[PET-OMat-S (machine-learned potential)] In2Al5P4As3 in R3m, neutral P-on-Al antisite (site 1 of 5), 42-atom cell, from the pure elements: defect formation enthalpy ΔHf = 2.76 eV
[MS2] K₃ScTa₂O₉ in P-3m1, neutral tantalum vacancy (V_Ta), 30-atom cell, from the pure elements (remark: doubtful: it includes the strain energy of another functional's geometry): defect formation enthalpy ΔHf = 17.61 eV
[PBEsol] Ti₂ZnO in P2₁/m, neutral interstitial nitrogen (Nᵢ), 32-atom cell, from the pure elements (remark: doubtful: it relaxed to a cell whose proportions differ from the given one's by over 8%): defect formation enthalpy ΔHf = -1.83 eV
[r²SCAN] Y₂Ni₃AlSi₄ in P-4m2, neutral aluminum self-interstitial (Alᵢ), 30-atom cell, from the pure elements: defect formation enthalpy ΔHf = 3.02 eV